diamond cubic Si (Fd-3m), Fe on Si's site, charge 0, spin 2, about Cs symmetry, nucleus: Si with 3 Si at 2.33 to 2.37 Å and 1 Fe at 2.39 Å, 2.39 Å from the atom with the most spin, mean of 2 alike / HSE06 hybrid DFT (remark: the isotropic part lacks core polarization) / isotropic ²⁹Si hyperfine coupling a -5.06 MHz / axial ²⁹Si hyperfine coupling b (A∥ = a + 2b) -2.29 MHz
4H-silicon carbide (P6<sub>3</sub>mc), W<sub>Si</sub> defect, 4H polytype, charge +1, spin 1/2, on the quasi-cubic site of Si, about Cs symmetry, nucleus: Si with 4 C at 1.88 to 1.91 Å, 3.17 Å from the atom with the most spin, mean of 2 alike / r2SCAN on HSE06 geometries (remark: the isotropic part lacks core polarization) / isotropic ²⁹Si hyperfine coupling a -19.8 MHz / axial ²⁹Si hyperfine coupling b (A∥ = a + 2b) -1.12 MHz
β-silicon nitride, V<sub>N</sub> defect, charge +2, spin 1/2, on the N site with 3 Si at a mean 1.73 Å, about Cs symmetry, nucleus: Si with 4 N at 1.72 to 1.76 Å, 2.96 Å from the atom with the most spin, mean of 4 alike / r2SCAN on HSE06 geometries (remark: this charge is never the stable one; the isotropic part lacks core polarization) / isotropic ²⁹Si hyperfine coupling a -5.59 MHz / axial ²⁹Si hyperfine coupling b (A∥ = a + 2b) -0.36 MHz